First-principles data

Compound & Symmetry & System & Functional & Remark & Result \\
\hline
tetragonal RhNiAs & P4/nmm & r2SCAN-optimized geometry & PBEsol & - & a-axis ρ₀λ figure of merit in the constant-mean-free-path approximation 25.9 ×10⁻¹⁶ Ω m²; resistivity–mean free path product for transport along c, constant-λ approximation 38.3 ×10⁻¹⁶ Ω m²; constant-mean-free-path ρλ (harmonic mean over the three principal axes) 29.0 ×10⁻¹⁶ Ω m² \\
bare α-Al2O3 (0001) substrate & - & surface Al atom (bonded to 3 O, and to C of the adsorbate; 0.5 Å above the adsorbate-free surface's top heavy atom; one of 2 alike) beside reacted InMe3 (split into CH3In (on O) and 2 × CH3 (on Al)), coverage = 0.73/nm2 & PBEsol ΔSCF on r²SCAN+rVV10 geometries & its lab check passed, but had no case like this; other products may be lower & EB(Al 2p3/2) − EB(substrate Al 2p3/2) -0.80 eV \\
hexagonal tantalum disilicide & P6222 & Cu substitutional on Ta & r2SCAN & - & relaxation volume in a 243-site supercell -1.1 Å3; d_min(defect–Si) 2.44 Å; displacement of the Cu defect atom from its site center 0.50 Å; Q_Bader(Cu), defect atom 0.01 e \\
amorphous mixed oxide of indium, gallium and zinc in the atomic proportions 4:2:3 & - & O atom (bonded to 2 In and 2 Zn; 3.10 Å from the defect) at interstitial H (charge -1; as H on metal; nearest metals In at 1.7 Å, In at 2.1 Å, Zn at 2.9 Å, Ga at 3.0 Å and In at 3.1 Å) & HSE06 on r²SCAN geometries & such values missed their lab check; a learned potential made the glass; usually not the lowest form at this charge & oxygen-17 quadrupolar coupling C_Q 2.39 MHz \\
HfO2:In (Pca2₁, 6.25% cation-site substitution, 1.56% of O sites vacant for charge balance) & - & single-domain (111) epitaxial film at -2% in-plane biaxial strain, single Hf30In2O63 SQS, 1 ∥ long axis, 3 ∥ polarization defined relative to the fluorite phase & r2SCAN & not checked against measurements & piezoelectric modulus e33 -1.34 C/m²; piezoelectric modulus e31 -1.26 C/m²; piezoelectric modulus e32 -1.28 C/m²; piezoelectric modulus e15 -0.10 C/m²; piezoelectric modulus e24 0.67 C/m² \\
orthorhombic Al3Zr2 & Fdd2 & - & r²SCAN+rVV10//rev-vdW-DF2 & not checked against measurements & harmonic-level free energy change on formation from the elements at 200 °C -0.553 eV atom⁻¹; harmonic-level free energy change on formation from the elements at 300 °C -0.547 eV atom⁻¹; harmonic-level free energy change on formation from the elements at 400 °C -0.540 eV atom⁻¹ \\
reaction 9 Cu(dmap)2(g) + 22 [Al(CH3)2Cl]2(g) → Cu9Al4(s) + 18 Al(dmap)(CH3)2(g) + 22 Al(CH3)Cl2(g) + 30 CH3(g) & - & dmap: 1-dimethylamino-2-propoxide & rev-vdW-DF2 & this method missed its lab check, putting depositions too far uphill & electronic contribution to the reaction energy 40.26 eV; reaction free energy at 200 °C with each gas at 1 bar 8.34 eV; reaction free energy at 300 °C with each gas at 1 bar 2.49 eV; reaction free energy at 400 °C with each gas at 1 bar -3.31 eV \\
the gas-phase ligand exchange TiCl4 + Al(CH3)3 → Ti(CH3)Cl3 + Al(CH3)2Cl & - & - & transition-state theory with Eckart tunneling on CCSD(T)//ωB97X-D3(BJ) & not checked against measurements; overstated, as the saddle lies below the reactants; its basis overbinds saddles with such heavy atoms, so the barrier is probably too low & log10 k_HPL at 100 °C (k in cm³/molecule/s) -13.4; log10 k_HPL at 200 °C (k in cm³/molecule/s) -13.6; log10 k_HPL at 300 °C (k in cm³/molecule/s) -13.7; log10 k_HPL at 400 °C (k in cm³/molecule/s) -13.7 \\
beta-Si3N4 & P63/m & Hf on Si's site, charge 0, atom: N with 2 Si at 1.69 Å and 1 Hf at 1.99 Å, 2.0 Å from the defect & PBEsol ΔSCF on r²SCAN geometries & such values missed their lab check & N 1s core-level shift relative to the same site in the perfect crystal -0.81 eV; N 1s BE shift referenced to the mean over N sites in the pristine host -0.71 eV \\
aqueous conversion of [Hf(C4H4O6)(H2O)6]²⁺ (square antiprismatic, singlet, ligand bound by 1 alcohol O and 1 carboxyl O, protonated at alcohol O and carboxyl O) to [Hf(C4H4O6)(H2O)5]²⁺ (dodecahedral, singlet, ligand bound by 1 alcohol OH and 2 carboxyl O, protonated at alcohol O and coordinated alcohol O) & - & balanced by liquid water; ligand, in any protonation state: L-tartrate & LC-ωPBE-D3(BJ)/SMD//B3LYP-D4 with no outer waters & not checked against measurements & ΔG° at 25 °C -4.2 kJ/mol \\
wurtzite AlN in which Ca replaces 2.08% of the cations and O replaces 2.08% of the anions & - & no applied stress, one SQS realization with cell contents Al47CaN47O & r²SCAN+rVV10 & this method missed its lab check & squared thickness-mode coupling factor k_t² 7.4 % \\
gas-phase dissociative ionization e⁻ + HfCl(OEt) → HfCl + OEt⁺ (rearranged) + 2 e⁻ & - & - & B2GP-PLYP-D3(BJ)//ωB97X-D3(BJ) & not checked against measurements; the spin-orbit correction may lower a closed shell slightly too much; spin-contaminated & Eth (thermochemical, 0 K) 11.81 eV \\
Σ3 (112)[1-10] symmetric tilt grain boundary in bcc Mo & - & T = 0 K, tension ⊥ GB, fixed transverse cell, 20-site bicrystal, min. width 2.7 Å, GB–GB distance 13 Å, E_cut = 450 eV & PBEsol & not checked against measurements; usually a few % past an instability & theoretical tensile strength (peak normal stress) 42.7 GPa \\
bare Cu(111) versus amorphous Si3N4 with 4.3 F and 4.3 NH per nm² & - & initial uptake of (cyclopentadienyl)tris(dimethylamido)hafnium with no inhibitor, precursor partial pressure 10 Pa & transition-state theory on optB88-vdW//r²SCAN+rVV10 (no better than guessing on published processes) & r2SCAN+rVV10 missed its lab check on sticking probabilities; first steps on ideal surfaces, not a film's selectivity; one patch of a glass that a learned potential made; the limits are for a further step that takes 1 s or no time; the slab has a lower form; this approach missed its lab check on selectivity; uptake on Cu(111) may be too high; uptake on fluorinated Si3N4 may be too low & lower limit of log10 of the uptake rate on Cu(111) over that on fluorinated Si3N4 (150 °C) 0.1; lower limit of log10 of the uptake rate on Cu(111) over that on fluorinated Si3N4 (250 °C) 0.8; lower limit of log10 of the uptake rate on Cu(111) over that on fluorinated Si3N4 (350 °C) 1.3; upper limit of log10 of the uptake rate on Cu(111) over that on fluorinated Si3N4 (150 °C) 4.3; upper limit of log10 of the uptake rate on Cu(111) over that on fluorinated Si3N4 (250 °C) 4.7; upper limit of log10 of the uptake rate on Cu(111) over that on fluorinated Si3N4 (350 °C) 4.5 \\
bismuth interstitial in amorphous SiO2 & - & average of the lowest-energy sites of the cells & DD-PBE0 on r²SCAN geometries & not checked against measurements; a learned potential made the glass & ε(2+/3+) − Ev 2.97 eV; ε(+/2+) − Ev 4.08 eV; ε(0/+) − Ev 5.63 eV; ε(−/0) − Ev 8.42 eV \\
4H-silicon carbide & - & Mg substitutional on Si, -2 charged defect on a quasi-cubic Si site of the 4H lattice & HSE06 & - & on-site force constant of Mg along the softest direction 13.5 eV/Å²; intermediate principal on-site spring constant k_mid of magnesium 15.2 eV/Å²; largest eigenvalue of the on-site force-constant matrix of Mg 15.2 eV/Å² \\
amorphous mixed oxide of indium, gallium and zinc in the atomic proportions 1:1:2 & - & H atom (of a hydroxyl; nearest O at 0.986 and 1.75 Å; its O has Zn at 1.97 Å (which has 4 O), In at 2.13 Å (6 O)) at interstitial H (charge +1; as a hydroxyl; nearest metals Zn at 2.6 Å, In at 2.6 Å, In at 2.8 Å, Zn at 2.8 Å and Ga at 3.0 Å) & LAK on r²SCAN geometries & such values missed their lab check, which had only other elements; a learned potential made the glass & electric quadrupole coupling constant C_Q of the ²H nucleus 0.225 MHz; electric field gradient asymmetry parameter 0.12 \\
amorphous SiBCN with 8% H (modelled as Si28B24N54C8H10) & - & reaction B-N + NH3 → B-NH2 + H-N of one molecule with one B-N bond, at one 1.58 Å bond picked as typical, with the attacked B bonded to 3 N, and the leaving N to 3 B and 1 Si at angles of 103°, 106° and 136° to the bond & rev-vdW-DF2 on r²SCAN+rVV10 geometries & not checked against measurements; the glass is a bond-switching model; other bonds change too; this glass's gap and easiest reactions may be those of defects & insertion energy of the intact molecule from the gas phase to a site beside the bond in the empty glass -0.24 eV \\
reactant complex of the gas-phase protolysis Ir(EtCp)(cod) + HI → Ir(cod)I + EtCpH & - & singlet; EtCpH: 1-ethylcyclopentadiene, cod: 1,5-cyclooctadiene & ωB97M-V//ωB97X-D3(BJ) & not checked against measurements & ΔH(298 K) relative to separated reactants -26.3 kJ/mol \\
clean Ru(0001) surface & - & reaction Ru(tmm)(CO)3 → Ru(tmm)(CO)2* + CO* (Ru(tmm)(CO)3 = tricarbonyl(trimethylenemethane)ruthenium) at a full inhibitor layer of pentanenitrile (bound by BuCN → C5H8N* + ½ H2; 2.5 per nm²), supercell area of 1.57 nm² & rev-vdW-DF2//r²SCAN+rVV10 & not checked against measurements; from a constrained structure, not a true saddle; the inhibitors move aside, over an unknown barrier; the top may be a constrained point on the way into the layer & ETS − E(separated reactants) 0.61 eV; ΔETS = ETS(with inhibitor) − ETS(without inhibitor), best site on each surface 3.95 eV \\
coherent rutile TiO2/HfO2 multilayer with periodic (001) stacking & - & 2/2 cation-plane stacking, stress-free, I-4 symmetry, parent rutile axes (a ≤ b) & r²SCAN+rVV10 & not checked against measurements; functionals give different space groups & cell length a 4.705 Å; b-axis length 4.705 Å; cell parameter along the c axis 3.088 Å; volume per f.u. 34.18 Å3 \\
metal–ferroelectric–metal stack (P4mm BaTiO3 (001) film, IrAl (001) electrodes with Ir termination, short-circuited) & - & 16 cation planes thick, ending in TiO2 below and BaO above, CsCl-type IrAl strained to fit the film, abrupt single-domain model, polarized away from the top interface & spin-polarized r²SCAN+rVV10 on geometries relaxed without spin & the same calculation in HSE06 missed its lab check; the electrode is strained by up to 6.2%; carriers spilled into the film in r2SCAN+rVV10, so barriers and fields reflect a pinned band edge, not the interface & conduction-band offset from the electrode Fermi level (P away from the interface) -0.21 eV; electron SBH at the interface on the head side of the polarization vector -0.11 eV; hole injection barrier at the electrode from which the polarization points away 2.44 eV; hole barrier Φh at the interface with positive bound polarization charge 2.34 eV \\
gallium(III) arsenide & - & Si substitutional on Ga, charge +1, atom: Ga with 4 As at 2.44 to 2.49 Å, 4.0 Å from the defect & HSE06 ΔSCF on r²SCAN geometries & such values missed their lab check, which had only other elements; one k-point can split like atoms by about 0.3 eV & binding-energy shift of the Ga 2p photoemission peak from its position in the defect-free material 0.28 eV \\
NiAl(110) with 1.1 Cl per nm² on its terrace & - & etch step *NiCl + *Cl → NiCl2(g) (the Ni is an adatom, and takes Cl from the terrace), 0.92 nm² cell & r²SCAN+rVV10 & the saddle may be that of another motion & ZPE(TS) − ZPE(IS) -0.01 eV \\
wurtzite-type ZnO(0001) capacitor with Si-terminated CoSi2(111) electrodes at zero bias & - & 8 cation planes thick, fluorite-type CoSi2 strained to fit the film, abrupt single-domain model, planes counted from the interface that the polarization points away from & r²SCAN+rVV10 & not checked against measurements; an electrode reconstructed & avg. cation Bader charge, cation plane no. 1 1.24 e; avg. cation Bader charge, cation plane no. 2 1.24 e; avg. cation Bader charge, cation plane no. 3 1.26 e; avg. cation Bader charge, cation plane no. 4 1.26 e; avg. cation Bader charge, cation plane no. 5 1.26 e; avg. cation Bader charge, cation plane no. 6 1.26 e \\
wurtzite AlN with 16.7% B on the cation sublattice & - & (0001) film, biaxial strain ε = +2%, one Al40B8N48 quasirandom cell, lowest-lying unconstrained +P to −P path found, 48 f.u. & r²SCAN+rVV10 & not checked against measurements & transition-state energy for polarization switching, relative to the initial polar state 75.6 meV per formula unit \\
beta-Ga2O3 & C2/m & C on O's site next to interstitial H, charge +3, on the O site with 3 Ga at 1.84 to 1.94 Å, atom: O with 1 C at 1.46 Å and 2 Ga at 1.93 to 2.14 Å, 1.5 Å from the defect & r²SCAN ΔSCF & such values missed their lab check & O 1s core-level shift relative to the same site in the perfect crystal 2.45 eV; O 1s BE shift referenced to the mean over O sites in the pristine host 2.23 eV; initial-state O 1s binding-energy shift with respect to the corresponding site in the pristine crystal 2.40 eV; core-hole screening component of the oxygen 1s XPS chemical shift vs. the same crystallographic site in the defect-free crystal 0.05 eV \\
germanium & - & substitutional Si impurity paired with a substitutional Sn impurity, at the measured lattice, charge 0, C3v symmetry, local vibrational mode: the highest of 2, 2-fold degenerate & PBEsol & - & harmonic wavenumber for a supercell of 64 lattice sites with single-k-point sampling 388 cm-1 \\
orthorhombic Hf0.5Zr0.5O2 between W(001) electrodes with 6.0 more O per nm² & - & mean line of the regular Hf atoms 3 to 5.5 Å from the metal in the orthorhombic Hf0.5Zr0.5O2 in a stack & LAK ΔSCF on r²SCAN geometries & one small model of the interface; the stack has a lower, rebuilt form; the oxide's binding energies are probably too high & Hf 4f binding-energy shift from gaseous HfF4 (Fermi-level reference for the solid, vacuum-level reference for the gas) -8.33 eV \\
rutile (titania) & - & Zn substitutional on Ti, charge -2, atom: Ti with 6 O at 1.88 to 2.00 Å, 2.9 Å from the defect & HSE06 ΔSCF on r²SCAN geometries & such values missed their lab check, which had only other elements & binding-energy shift of the Ti 2p photoemission peak from its position in the defect-free material -0.22 eV \\
amorphous In-Ga-Zn oxide (In:Ga:Zn = 3:1:2) & - & O atom (bonded to 2 Ga and 2 Zn; 2.98 Å from the defect) at an O vacancy holding two H (charge 0; as two H on metals; the missing O was bonded to 2 In and 1 Ga; nearest metals In at 1.8 Å, Ga at 2.1 Å, In at 2.4 Å, Ga at 3.1 Å and Zn at 3.4 Å) & r2SCAN & such values missed their lab check; a learned potential made the glass; includes a lasting rearrangement of the glass & oxygen-17 quadrupolar coupling C_Q -3.47 MHz; electric field gradient asymmetry parameter 0.31 \\
gas-phase dissociative ionization e⁻ + AlBr3(NHMe2) → AlBr2(NHMe2)⁺ + Br + 2 e⁻ & - & - & CCSD(T)//ωB97X-D3(BJ) & not checked against measurements & Eth (thermochemical, 0 K) 10.42 eV \\